Simulation summary

Ti2W5 [C2/m] (+0.8% uniaxial strain along [010]) was studied in r²SCAN, where its unit-cell parameter a equals 10.01 Å, its b-axis length equals 3.199 Å, its lattice parameter c equals 7.084 Å, its ρ equals 15.01 g/cc, its mean NN distance equals 2.715 Å and its shortest Ti nearest-neighbour distance equals 2.747 Å. La2InO2 [I4/mmm] (+1.6% (001) biaxial strain) was studied in r²SCAN, where its unit-cell parameter a equals 4.108 Å, its lattice parameter c equals 14.41 Å, its ρ equals 5.802 g/cc, its mean NN distance equals 2.655 Å, its shortest In nearest-neighbour distance equals 3.772 Å and its d_max from In to its first coordination shell equals 4.146 Å. CaLaIr4As4 [P4/mmm] was studied in r²SCAN, where its unit-cell parameter a equals 4.044 Å, its lattice parameter c equals 11.86 Å, its ρ equals 10.69 g/cc, its mean NN distance equals 2.619 Å, its shortest Ca nearest-neighbour distance equals 3.244 Å and its d_max from Ca to its first coordination shell equals 3.558 Å. Within r²SCAN, Rb2CoF4 [I4/mmm] (-1% strain applied along the [110] axis) is found to have a unit-cell parameter a of 4.115 Å, a lattice parameter c of 13.65 Å, a ρ of 4.393 g/cc, a mean NN distance of 2.257 Å, a shortest Rb nearest-neighbour distance of 2.828 Å and a d_max from Rb to its first coordination shell of 2.929 Å. Experiment gives unstrained Rb2CoF4 (K2NiF4 type, I4/mmm) a = 4.135, c = 13.67 Å. Ti2Cu3Al [Cmmm] was studied in GGA-PBEsol, where its unit-cell parameter a equals 4.116 Å, its b-axis length equals 12.64 Å, its lattice parameter c equals 3.139 Å, its ρ equals 6.372 g/cc and its mean NN distance equals 2.547 Å. ordered In0.75Ga0.25Sb [I-42m] (-1% strain applied along the [110] axis) was studied in r²SCAN, where its unit-cell parameter a equals 6.423 Å, its lattice parameter c equals 25.89 Å, its ρ equals 5.605 g/cc, its mean NN distance equals 2.732 Å, its shortest Sb nearest-neighbour distance equals 2.672 Å and its d_max from Sb to its first coordination shell equals 2.840 Å. Sr2Pd2Ag [C2/c] was studied in GGA-PBEsol, where its unit-cell parameter a equals 9.998 Å, its b-axis length equals 5.771 Å, its lattice parameter c equals 8.426 Å, its ρ equals 6.999 g/cc, its mean NN distance equals 2.864 Å and its β (conventional cell) equals 104.5 deg. Within GGA-PBEsol, Co5Pd4Ni [P3m1] is found to have a unit-cell parameter a of 2.614 Å, a lattice parameter c of 20.78 Å, a ρ of 10.52 g/cc and a mean NN distance of 2.504 Å. Y8P4TeSe3 [Imm2] (at 0.5 GPa) was studied in r²SCAN, where its unit-cell parameter a equals 4.022 Å, its b-axis length equals 27.54 Å, its lattice parameter c equals 6.964 Å, its ρ equals 5.166 g/cc, its mean NN distance equals 2.825 Å and its shortest P nearest-neighbour distance equals 2.753 Å. Within HSE06+D3, AsNO2F6 [C2/m] (at a pressure of 1 GPa) is found to have a unit-cell parameter a of 8.741 Å, a b-axis length of 5.748 Å, a lattice parameter c of 4.936 Å, a ρ of 3.147 g/cc, a mean NN distance of 1.553 Å and an avg. NN distance at the As site (6 neighbors) of 1.739 Å. RuPdNi2B2 [Fmm2] was studied in r²SCAN, where its unit-cell parameter a equals 4.492 Å, its b-axis length equals 7.341 Å, its lattice parameter c equals 7.354 Å, its ρ equals 9.490 g/cc, its mean NN distance equals 2.201 Å and its shortest Pd nearest-neighbour distance equals 2.260 Å. Within r²SCAN, La2CoNiCu2Si4 [P4mm] (-1.5% biaxial strain in the (110) plane) is found to have a unit-cell parameter a of 4.119 Å, a lattice parameter c of 9.561 Å, a ρ of 6.501 g/cc, a mean NN distance of 2.501 Å, a shortest Cu nearest-neighbour distance of 2.436 Å and a d_max from Cu to its first coordination shell of 2.463 Å.